Computed values

pyrochlore Y2Mo2O7, under 10 GPa pressure by PBEsol → electronic DOS in a window of about ±0.4 eV centered on the Fermi energy 0.322 states/eV per atom, spin polarization near EF 69.67 %, largest on-site spin moment 1.667 μ_B
tetragonal PbTa7O9 (P4/mmm) by HSEsol → electronic DOS in a window of about ±0.4 eV centered on the Fermi energy 0.149 states/eV per atom, G_Hill 138.3 GPa, aggregate Young's modulus Y (VRH) 351.1 GPa, elastic tensor component C11 588.3 GPa, elastic tensor component C12 117.6 GPa, elastic tensor component C13 121.1 GPa
CaCoIn (Pnma), at 0.5 GPa by r2SCAN+SOC → electronic DOS in a window of about ±0.4 eV centered on the Fermi energy 0.973 states/eV per atom
monoclinic Ta3SnO8 (P2) by LDA+U → electronic DOS in a window of about ±0.4 eV centered on the Fermi energy 0.378 states/eV per atom
orthorhombic Nb2Co2GeSi (Pmc21) by r²SCAN → electronic DOS in a window of about ±0.4 eV centered on the Fermi energy 0.500 states/eV per atom
Mn3Pt5 (P2/m) by HISS → electronic DOS in a window of about ±0.4 eV centered on the Fermi energy 0.330 states/eV per atom, largest on-site spin moment 4.404 μ_B
trigonal Ba3MnSb2O6 (P-3m1), under 3 GPa pressure by PBEsol → electronic DOS in a window of about ±0.4 eV centered on the Fermi energy 0.189 states/eV per atom, spin polarization near EF 26.47 %, largest on-site spin moment 3.927 μ_B
orthorhombic MnFe14Al (Cmmm), under uniaxial strain of +1% in the [001] direction by PBEsol → electronic DOS in a window of about ±0.4 eV centered on the Fermi energy 1.042 states/eV per atom, spin polarization near EF 24.88 %, largest on-site spin moment 2.190 μ_B, strain energy per atom 0.864 meV atom⁻¹, tension-positive uniaxial stress 2.673 GPa